The band of the rock of CH2 bonded to C and N (mixed with the rock of CH3 bonded to C; the higher in wavenumber of 2 such; one mode per cell) at the reacting site before the step O-H* + O-SiH2(NEt2)* → (O)2SiH2* + HNEt2 (earlier: SiH2(NEt2)2 binds at O-H and loses NEt2 as HNEt2) on a-InGaZnO4 (6.9 OH/nm²) (in-plane cell area of 1.2 nm²) was studied in rev-vdW-DF2 (remark: such values missed their lab check in r2SCAN+rVV10; one small patch, and a learned potential made the glass), where its ω_harm equals 1187 1/cm.
Within RPBE at r2SCAN's lattice, B_Ga–Ca_Ga in GaN (gallium(III) nitride) (charge 0, Cs symmetry, local vibrational mode: the highest of 9, mainly a stretch of N-B) is found to have a harmonic vibrational wavenumber of 1102 1/cm.